First-principles data

NbCoSi [F-43m, #216] by DFT-PBEsol -> hole mass (harmonic mean over directions) 0.543 m_e, shear modulus (Hill average) 114.4 GPa, Young's modulus (Hill average) 290.3 GPa, elastic constant C11 364.1 GPa, elastic constant C12 132.4 GPa, elastic constant C44 113.4 GPa
Co2Pt2NiAl [P4mm], (110) surface, 7.6 Å film by DFT-HSE06 -> work function 4.73 eV
Pd5Au [Cmmm, #65] by EAM (force field) -> lowest optical phonon at the zone centre (negative if imaginary) 98.17 cm⁻¹
Ag2Cu3In [P3m1, #156], neutral Cu vacancy (site 3 of 6), 48-atom simulation cell by DFT-r2SCAN -> density of states within about 0.4 eV of the Fermi level 0.310 states/eV per atom
NbOBr3 [P-421m], Se substituting for Br (1-fold site), 1 in 24 by rVV10 -> net spin moment of the cell 1 μB, largest spin moment on one atom 0.524 μB
ZrRuAu2 [P4/mmm], neutral Au-on-Zr antisite, 32-atom cell, from the pure elements by PET-MAD-S 1.6 (machine-learned potential) -> defect formation energy 2.61 eV
lithium fluoride (LiF) [I4/mmm, #139], neutral Li vacancy, -1.6% biaxial strain in the (001) plane, 32-atom supercell by PBEsol+D3 -> net spin moment of the cell 0.994 μB, largest spin moment on one atom 0.096 μB
TaCo2NiSi5 [P3m1], (11-20) surface, 5.7 Å film by DFT-r2SCAN -> calculated band gap 0.00 eV
RuRh2Al3 [P4/mmm, #123], neutral H interstitial, 24-atom simulation cell by DFT-PBEsol -> density of states within about 0.4 eV of the Fermi level 0.243 states/eV per atom
In6GaAlN8 [Pm, #6], neutral interstitial N, 32-atom cell, chemical potentials of the pure elements by DFT-HSE06 (remark: doubtful: it includes the strain energy of another functional's geometry) -> defect formation energy 2.63 eV
MoPt2-type WPt2 by r2SCAN-L -> density of states within about 0.4 eV of the Fermi level 0.522 states/eV per atom
NbW3Mo2 [P4/mmm, #123] by rev-vdW-DF2 (remark: doubtful: it includes the strain energy of another functional's geometry) -> energy of formation -0.05 eV per atom
(110) Fe2CoAl surface [F-43m, #216], 6.0 Å slab by DFT-r2SCAN -> net moment 1.71 μB per atom
YMn2Al2C [P4/mmm], neutral Mn-on-Al antisite, 24-atom cell, from the pure elements by AM05 (remark: doubtful: it includes the strain energy of another functional's geometry) -> defect formation energy 1.63 eV
CdMn2Br6, 2D sheet by DFT-r2SCAN -> ionization potential 6.51 eV
Sr2IrIn2 [C2/m, #12] by DFT-PBEsol -> density of states within about 0.4 eV of the Fermi level 0.641 states/eV per atom
(11-20) Sc4Pt2CuZn surface [R-3m, #166], 9.2 Å slab by DFT-HSE06 -> work function 3.69 eV
Mg2PtS4 [Imma, #74] by DFT-r2SCAN -> density 4.438 g/cm³, mean distance to the nearest neighbour 2.405 Å, lattice constant a 7.217 Å, lattice constant b 7.375 Å, lattice constant c 10.46 Å, mean distance from Pt to its 6 nearest neighbours 2.416 Å
(110) FeIrCo4 surface [Pmmm, #47], 8.2 Å slab by SevenNet-l3i5 (machine-learned potential) (remark: not the ground state) -> surface energy 2.11 J/m²
AuCuIn2Te4 [I-42m, #121], Pb atom occupying an Au lattice site, substitution level 1/5 by DFT-r2SCAN -> lattice constant a 6.424 Å, lattice constant c 12.68 Å, mean distance from the doped site to its 4 nearest neighbours 3.117 Å, change in volume per atom 2.792 %
Ta6Ru5Rh [C2/m], (110) surface, 8.1 Å film by DFT-HSE06 -> density of states within about 0.2 eV of the Fermi level 0.544 states/eV per atom
YIrAsO [P4/nmm] by DFT (LDA) -> density of states within about 0.4 eV of the Fermi level 0.326 states/eV per atom
Rb2CaSn2Se4 [C2/m, #12] by DFT-r2SCAN -> lattice constant a 17.75 Å, lattice constant b 4.201 Å, lattice constant c 8.808 Å, density 4.376 g/cm³, mean distance to the nearest neighbour 2.862 Å, β of the conventional cell 117.9 °
niobium sesquioxide (Nb2O3) [R-3, #148], (0001) face, 9.6 Å slab by DFT-r2SCAN -> surface energy 1.83 J/m²
MnFeCoPd [P4mm], (110) surface, 7.7 Å film by DFT-r2SCAN -> density of states within about 0.2 eV of the Fermi level 0.572 states/eV per atom, spin polarisation near the Fermi level -49.18 %, largest spin moment on one atom 4.198 μB
Po [Pm-3m], (311) surface, 5.0 Å film by r2SCAN+D3(BJ) -> calculated band gap 0.00 eV [measured: bulk Po (Pm-3m): band gap = 0 eV (metallic, no gap)]
NaLi3H4Se4 [P2, #3] by DFT-PBEsol -> bulk modulus 16 GPa
Mg2CdO3 [Cc, #9], neutral O vacancy (site 1 of 3), 36-atom simulation cell by DFT-r2SCAN -> mean outward shift of the defect site's first shell of neighbours -0.110 Å, largest shift of a host atom 0.353 Å
Cd3TeSe2 [C2, #5] by DFT-HSE06 (remark: doubtful) -> calculated band gap 0.91 eV
Sc3PtGa2Al3 [P-62m], (10-10) surface, 5.8 Å film by v2-sregTM -> density of states within about 0.2 eV of the Fermi level 1.155 states/eV per atom
(010) Au3Sn2 surface [Fdd2, #43], 7.0 Å slab by DFT (LDA) (remark: doubtful) -> density of states within about 0.2 eV of the Fermi level 0.444 states/eV per atom
M-yttrium tantalate [C2/c, #15], C atom occupying an O lattice site (3-fold site), C doping level: 6.25% by DFT-r2SCAN -> net spin moment of the cell 2 μB, largest spin moment on one atom 1.052 μB